According to PBEsol, Cu migration by the interstitial mechanism in CaF2 in Fm-3m (path: the lowest for long-range travel, charge +2) (remark: a rival form or path lies close; the supercell may bias an open shell's anisotropy; not checked against measurements) has a rate of change of the diffusion barrier with equibiaxial tensile strain in the (001) plane, lowest value over orientations of -123 meV/%, a dE_m/dε for in-plane biaxial strain, (001) plane (ε > 0 in tension, max. over orientations) of -24 meV/%, a min. dE_m/dε over orientations (uniaxial stress ∥ [110], tensile ε > 0) of -55 meV/% and a (∂Em/∂ε)_max over orientations, uniaxial stress along [110], tension positive of 27 meV/%. According to r2SCAN, vacancy-mediated Rh diffusion in MoSi2 in I4/mmm (occupying the Mo lattice site, associated with a missing Mo atom) (remark: not checked against measurements; may not be converged with the cell's size) has an Eb(solute–vacancy), with Eb > 0 for attraction of 0.16 eV. According to r2SCAN, a Ga atom (bonded to 5 O; 3.08 Å from the defect) at interstitial H (charge +1; as a hydroxyl; nearest metals Ga at 2.4 Å, Zn at 2.5 Å, Ga at 2.8 Å, Zn at 2.9 Å and Ga at 3.1 Å) in amorphous In-Ga-Zn-O (In:Ga:Zn = 3:2:1) (remark: not checked against measurements; a learned potential made the glass; without the cell's charged background, about 0.2 eV higher per unit of positive charge; with the core hole its sign may differ) has an initial-state gallium 1s core-electron binding energy minus its mean value in the film without defects of 0.31 eV and an initial-state chemical shift of the Ga 1s XPS binding energy from the same atom's defect-free value of -0.16 eV. At the r2SCAN level, an O atom (bonded to 1 Ga and 2 Zn; 2.69 Å from the defect) at an O vacancy with one H 4.0 Å away (charge -1; as H on metal; the missing O was bonded to 2 Ga and 2 Zn; the metals nearest to the vacant site are Ga at 1.3 Å, Zn at 1.8 Å, Zn at 2.0 Å, Zn at 3.1 Å and Ga at 3.6 Å) in amorphous In-Ga-Zn-O (In:Ga:Zn = 1:3:6) (remark: such values missed their lab check; a learned potential made the glass; metals trap two of the electrons, and in HSE06 such forms are almost never as stable as charge +1; includes a lasting rearrangement of the glass) shows a nuclear quadrupole coupling constant C_Q of ¹⁷O of 5.59 MHz and an EFG asymmetry parameter η of 0.48. According to r²SCAN+rVV10, the band of the antisymmetric deformation of CH3 bonded to Si (4 modes per cell) at the reacting site after the step O-H* + SiMe3(OEt) → O-SiMe2(OEt)* + CH4 on α-cristobalite SiO2(101) with a single-silanol density of 4.9 nm⁻² (in-plane cell area of 1.6 nm²) (remark: such values missed their lab check in r2SCAN+rVV10; the product may have lower forms) has a harmonic vibrational frequency of the band's lowest mode of 1432 1/cm and a harmonic vibrational frequency of the band's highest mode of 1447 1/cm. According to transition-state theory on r²SCAN+rVV10, one HF molecule in BSG dielectric containing four boron atoms per 15 silicon atoms (represented by Si30B8O72) (at one cell's bottleneck, in a ring of 6 Si, 1 B and 7 O atoms, centred 2.13 Å from the nearest atom of the undisturbed glass, closest contact H to O 1.59 Å) (remark: not checked against measurements; the glass is a bond-switching model; may hold only below about 10^3 Pa; one of the path's saddles is unconfirmed, so the barrier may be too low; uncertain by an order of magnitude or more; a real film may be far more permeable) has a cell-specific log10 permeability (mol/(m s Pa), dilute gas, T = 25 °C) of -15.6. According to rev-vdW-DF2, cyclo[CH2CHCHCHCHCH] adsorbed on Ru(0001) precovered with 3.9 CO per nm² (1.02 nm² cell) (remark: this method missed its lab check on clean surfaces) has a formation energy w.r.t. CH4(g) + H2(g) of 3.82 eV and a ΔE_ads relative to the clean surface (positive = weaker adsorption) of -0.10 eV. According to RPBE//rev-vdW-DF2, the reaction Mo(PhMe)2* → Mo(cyclo[C(CH2)CHCHCHCHCH])(PhMe)* + H* on Mo(110) precovered with 9.1 O per nm² (in-plane cell area 1.75 nm²) (remark: the barrier may be too high, as the path starts above the reactants' lowest state; the layer rearranges into a higher form than its reference, and a lower one may exist) has a reverse activation barrier from the separately adsorbed products of 1.82 eV. According to r²SCAN+rVV10, initially bare hexagonal La2O3(0001), after adsorbing 7.5 HCl per nm² (1.20 nm² cell) (remark: a rebuilt layer, which a real surface needn't reach; from a provisional projection) has a ⟨ICOHP⟩ of intact La–O back bonds, before modification, surface La sites taking up 1 added Cl of -3.56 eV and a post-modification mean ICOHP of surviving back bonds to O at surface La bonded to 1 added Cl of -3.44 eV. At the PBEsol level, the band of the antisymmetric Si-N stretch of NH2 bonded to two Si (mixed with the bend of NH bonded to two Si; 2 modes per cell) at the reacting site after the step N-MoF5* + N2H4 → N-MoF4(NHNH2)* + HF (earlier: MoF6 binds at N-H and loses F as HF; one surface proton had also moved) on β-Si3N4(0001) covered with NH2 (6.0 nm⁻²) and NH (6.0 nm⁻²) (in-plane cell area of 1.5 nm²) (remark: the product may have lower forms) shows a mean bond distance of the stretching bonds of 1.821 Å. At the optB88-vdW//rev-vdW-DF2 level, the reaction 2 MoBr4(g) + 8/3 (CH3)2NNH2(g) → Mo2N(s) + 8/3 CH3NCH2(g) + 5/6 N2(g) + 8 HBr(g) (remark: this method missed its lab check, putting depositions too far uphill) shows a reaction energy from total electronic energies of 2.39 eV, a ΔrG at 200 °C, pi = 1 bar for every gas of -3.17 eV, a ΔrG at 300 °C, pi = 1 bar for every gas of -4.09 eV and a ΔrG at 400 °C, pi = 1 bar for every gas of -5.01 eV. At the HSE06 on r²SCAN geometries level, an O atom (bonded to 1 In and 2 Ga; 2.81 Å from the defect) at an O vacancy holding one H (charge +1; as H on metal; the missing O was bonded to 3 Ga; nearest metals Ga at 1.8 Å, Ga at 1.8 Å, Ga at 3.3 Å, Ga at 3.4 Å and Ga at 3.4 Å) in amorphous In-Ga-Zn-O (In:Ga:Zn = 1:3:2) (remark: such values missed their lab check; a learned potential made the glass) shows a nuclear quadrupole coupling constant C_Q of ¹⁷O of 5.48 MHz. At the r²SCAN+rVV10//rev-vdW-DF2 level, CH3C(CH2)CH3 adsorbed on Al/Ru-terminated RuAl(110) (remark: the same calculation in rev-vdW-DF2 missed its lab check on binding energies; the slab's lower magnetic state isn't used) shows a harmonic Gibbs free energy of adsorption at 10 Pa and 200 °C of -0.16 eV, a harmonic Gibbs free energy of adsorption at 10 Pa and 300 °C of 0.11 eV and a harmonic Gibbs free energy of adsorption at 10 Pa and 400 °C of 0.37 eV. According to PBEsol, Ruddlesden-Popper Sr5Ti4O13 with 1 Pb for Sr in 2 formula units (stress-free, space group P1, the ideal Ruddlesden-Popper cell's axes a ≤ b, single domain at 0 K and fixed strain) (remark: the same calculation in r2SCAN+rVV10 missed its lab check; seems to include a switch that may be irreversible; the cell is polar, so this may be a frozen ferroelectric's response) has a differential permittivity along a averaged over fields from −1 to +1 MV/cm of 198, a P(1 MV/cm) − P(0) along a in the stiffer sense of 14.44 μC/cm2, a dielectric energy density under 1 MV/cm applied in the less polarizable sense along a of 5.08 J/cm³, a field-induced polarization along a at 1 MV/cm (softer sense) of 20.39 μC/cm2 and a stored energy density ∫E dP from 0 to 1 MV/cm along a, in the softer sense of 5.37 J/cm³. According to RPBE//rev-vdW-DF2, the elementary step CoCl2* → CoCl* + Cl* on CoAl(110) (Al/Co termination, H precoverage 6.6 nm⁻²) (in-plane cell area 0.91 nm²) (remark: this method puts whole depositions too far uphill) has an energy of reaction with all species adsorbed separately of -0.66 eV. According to RPBE on rescaled rev-vdW-DF2 geometries, Si diffusing inward at the Al-terminated γ-TiAl(110) surface (indices of the four-atom cell, 1.5 Si atoms/nm², from its most stable site on the surface to that up to 2.15 Å deep) (remark: not checked against measurements; metastable, as a structure with a displaced host atom lies lower; a whole plane shifted sideways, so it may depend on the slab's size; a lower route may have been missed; the saddle leads to a state with a displaced host atom) has an overall activation barrier Ea (not ZPE-corrected) of 1.84 eV. According to transition-state theory on r²SCAN+rVV10, the ligand transfer Cl* + Zn(CH3)2 → CH3* + ZnCl(CH3), which hands CH3 to a top Hf atom (originally bonded to 4 O and 3 Cl) on Cl-terminated m-HfO2(-111) (9.2 Cl nm⁻²) (surface area of 1.31 nm² per cell) (remark: this method missed its lab check on barriers; includes the strain of a crowded layer; the products lie above the transition state) has a log10 of the pseudo-first-order rate constant in s⁻¹ per free site, from the gas at 1 Torr and 150 °C of -6.5, a log10 of the pseudo-first-order rate constant in s⁻¹ per free site, from the gas at 1 Torr and 250 °C of -5.2, a log10 of the pseudo-first-order rate constant in s⁻¹ per free site, from the gas at 1 Torr and 350 °C of -4.2, a lg(k/s⁻¹) at 150 °C, reactant already adsorbed of 0.4, a lg(k/s⁻¹) at 250 °C, reactant already adsorbed of 2.5 and a lg(k/s⁻¹) at 350 °C, reactant already adsorbed of 3.9. According to HSE06, a substitutional Y impurity at the Zr site (YZr) in baddeleyite (ZrO2) (net spin moment: 2 μB for charge +1, 1 μB for charge 0, metastable defect configuration for charge 0) (remark: the same atoms are lower as another defect; the host also self-traps holes; such energies were too low in their lab check) has a vertical photoionisation energy for hole release from charge state +1 of 1.74 eV. At the r2SCAN level, P on C's site next to vanadium (V, which isn't a vacancy) on Si's site in 4H-SiC in P63mc (4H polytype, charge +2, on the C site with 4 Si at 1.89 Å and the Si site with 4 C at 1.88 to 1.89 Å) shows a q_Bader(C) averaged over 3 atoms 2.2 Å from the defect center of -2.29 e, a q_Bader(Si) averaged over 3 atoms 2.9 Å from the defect center of 2.65 e, a q_Bader(C) averaged over 3 atoms 3.4 Å from the defect center of -2.73 e, a C QTAIM charge (single atom, 3.5 Å from the defect centre, lower-valued of 2 site types there) of -2.72 e, a Bader charge on a single C atom at 3.5 Å from the defect centre, the higher of 2 distinct values there of -2.64 e and a q_Bader(Si) averaged over 3 atoms 3.5 Å from the defect center of 2.70 e. According to r2SCAN, an excess Ga atom in non-crystalline Al3O3N (defect charge +2, EF at mid-gap, mean over cells (lowest-energy site in each)) (remark: not checked against measurements; a learned potential made the glass) has a solution energy with respect to elemental bulk Ga of 2.02 eV and a solution energy relative to a free Ga atom of -0.82 eV. According to transition-state theory on r²SCAN+rVV10 with PBEsol's prefactor, a single Nb adatom on Rh(110) (remark: this method missed its lab check on barriers; the adatom is metastable, as it's lower once it enters or rearranges the surface; the slab's magnetism may be an artefact) has a hopping rate per path in the second easiest direction at 25 °C of 1.1e-18 s⁻¹, a hopping rate per path in the second easiest direction at 100 °C of 1.2e-12 s⁻¹, a hopping rate per path in the second easiest direction at 250 °C of 9.4e-06 s⁻¹ and a hopping rate per path in the second easiest direction at 400 °C of 0.062 s⁻¹. According to HSE06 on r²SCAN geometries, an O atom (bonded to 4 Zn; 3.07 Å from the defect) at an O vacancy with one H 3.8 Å away (charge -1; as H on metal; the missing O was bonded to 1 In, 1 Ga and 2 Zn; the metals nearest to the vacant site are Zn at 1.6 Å, In at 1.6 Å, Zn at 2.1 Å, Zn at 2.4 Å and Ga at 2.9 Å) in amorphous In-Ga-Zn-O (In:Ga:Zn = 1:1:4) (remark: such values missed their lab check; a learned potential made the glass; it may ionize in a larger cell; metals trap two of the electrons, and in HSE06 such forms are almost never as stable as charge +1) has a nuclear quadrupole coupling constant C_Q of ¹⁷O of -2.52 MHz. According to PBE0-D3(BJ)//ωB97X-D3(BJ), the gas-phase protolysis Co(EtCp)2 + N2H4 → Co(NH2NH)(EtCp) + EtCpH (EtCpH: 1-ethylcyclopentadiene) (remark: the same calculation in ωB97M-V missed its lab check on transition metals' reaction enthalpies) has a ΔH_rxn at 298 K of 100.5 kJ mol⁻¹. At the binary-encounter-Bethe (BEB) theory on Hartree-Fock orbitals with an ωB97M-V threshold level, gaseous Si(NCO)3 (name: tris(isocyanato)silicon) (remark: this method missed its lab check) shows a peak total electron-impact ionisation cross-section of 13.9 Å².